Simulation summary

Bi2Te3, sheet, two layers, turned 180°, Te over a deeper Te by PBE+D3(BJ) (remark: doubtful) => ionization potential 4.9 eV
PbCl2, sheet by rev-vdW-DF2 => ionization potential 7.5 eV
Mo1 Se1 Te1, sheet, 2L, θ = 180°, Te atop Mo by PBE+SOC (remark: doubtful) => ionization potential 5.4 eV
CdCl$_2$ (cadmium chloride), sheet, parallel bilayer, Cl-on-Cl stacking by HSE06@PBE => ionization potential 8.9 eV
Bi2Se2Te, sheet, two layers, turned 180°, Se over Se by PBE+D3(BJ) => ionization potential 5.6 eV
WS$_2$ (tungsten disulfide), sheet, 2L, θ = 180°, S atop W by LDA => ionization potential 5.5 eV
HfS$_2$ (hafnium disulfide), sheet, 2L, parallel, top-layer S over bottom-layer Hf by PBE+D3(BJ) => ionization potential 6.3 eV
PbI$_2$ (lead iodide), sheet, bilayer, 180° twist, I on top of I by r2SCAN+D3(BJ) => ionization potential 6.5 eV
GeC, sheet, two layers, parallel, C over C by LDA => ionization potential 5.0 eV
Bi1 S1 Sb1 Te2, sheet, parallel bilayer, Te-on-Te stacking by optB88-vdW (remark: doubtful) => ionization potential 5.2 eV
PbBr2, sheet by LDA => ionization potential 7.2 eV
Sb$_2$Se$_3$ (antimony selenide), sheet, 2L, θ = 180°, Se aligned over a deeper Se atom by revPBE+D3(BJ) => ionization potential 5.0 eV